Simulation summary

r²SCAN gives rhombohedral Al₄Br₇ (space group R3̄m, #166) a cell volume per atom of 32 A^3/atom.

PBE predicts that orthorhombic YSc₂N₃ (space group Cmcm, #63) (-1.5% uniaxial deformation along [010]) (remark: without LO-TO splitting) has a highest Γ-point phonon frequency of 601 cm⁻¹.

r²SCAN gives hexagonal Ti₆VSiC₄ (space group P6̄m2, #187) a total magnetic moment per atom of 0.1 μ_B/atom.

PET-MAD-S 1.6+D3(BJ) (machine-learned potential) predicts that YScAlN3 (space group P3m1) has an elastic stiffness coefficient c44 of 136.8 GPa.

PBEsol gives hexagonal Ta₄C₃Si (space group P6₃/mmc, #194) a density of states within about 0.4 eV of the Fermi energy of 0.370 states/eV per atom, a Hill shear modulus of 159.4 GPa, a Young's modulus (Voigt–Reuss–Hill average) of 402.4 GPa, an elastic stiffness coefficient c11 of 453.0 GPa, an elastic stiffness coefficient c12 of 192.4 GPa and an elastic stiffness coefficient c13 of 207.8 GPa.

PBE predicts that trigonal Mg₂ZnO₃ (space group P3̄m1, #164) has a calculated min. direct gap of 2.981 eV.

PBE predicts that monoclinic CdGaS₂Cl (space group P2/m, #10) (remark: doubtful) has a directional harmonic mean hole mass ⟨1/m_h*⟩⁻¹ of 0.782 m_e.

rSCAN gives orthorhombic MgBi₂O₅ (space group Cmcm, #63) a calculated band gap E_g of 0.0 eV.